## α-cristobalite SiO2 cut along the (101) plane and hydroxylated to 4.9 Q³ Si–OH groups per nm², etch step (*O)3Si(SH) + H2O(g) → (*O)2Si(OH)(SH) + *OH (H2O breaking the Si-O back bond), 1.63 nm² cell
transition-state theory on RPBE//r²SCAN+rVV10 results
remark: r2SCAN+rVV10 missed its lab check on barriers
log10 of the rate constant in s⁻¹ for passage from the adsorbed state through the TS at 25 °C: -21.9
log10 of the rate constant in s⁻¹ for passage from the adsorbed state through the TS at 250 °C: -7.3
log10 of the rate constant in s⁻¹ for passage from the adsorbed state through the TS at 600 °C: 0.5

## β-Si3N4(0001) with NH2 and NH coverages of 6.0 and 6.0 nm⁻², etch step (*N)SnF3 + HF(g) → *NH + SnF4(g) (HF breaking the last Sn-N back bond; once the site has reacted with 2 HF; Sn in place of the reacting Si atom; the site also has a dative bond to *NH; the site also has a dative bond to *NH2), 1.50 nm² cell
transition-state theory on HSE06-D3(BJ)//r²SCAN+rVV10 results
remark: r2SCAN+rVV10 missed its lab check on barriers; the products lie above the transition state
log10 of the rate constant in s⁻¹ for passage from the adsorbed state through the TS at 25 °C: -11.7
log10 of the rate constant in s⁻¹ for passage from the adsorbed state through the TS at 250 °C: -1.2
log10 of the rate constant in s⁻¹ for passage from the adsorbed state through the TS at 600 °C: 4.4

## H-terminated Ge(110) except at the reaction site, reaction AlCl3(g) → AlCl2* + Cl* (dissociative adsorption) at two bonded surface atoms (bare Ge and bare Ge), 1.36 nm² cell
transition-state theory on HSE06-D3(BJ)//r²SCAN+rVV10 results
remark: r2SCAN+rVV10 missed its lab check on barriers
common logarithm of the rate constant in s⁻¹ for the adsorbed reactant to cross the barrier at 300 °C: 10.9
common logarithm of the rate constant in s⁻¹ for the adsorbed reactant to cross the barrier at 400 °C: 11.2
common logarithm of the rate constant in s⁻¹ for the adsorbed reactant to cross the barrier at 500 °C: 11.4

## hydroxylated α-phase Al2O3(0001) at 15.3 bridging OH per nm², reaction O-H* + GeCl4 → O-GeCl3* + HCl (first ligand exchange), 1.37 nm² cell
transition-state theory on r²SCAN+rVV10 results
remark: this method missed its lab check on barriers
lg(k/s⁻¹) for passage over the barrier from the adsorbed state at 300 °C: 7.3
lg(k/s⁻¹) for passage over the barrier from the adsorbed state at 400 °C: 8.0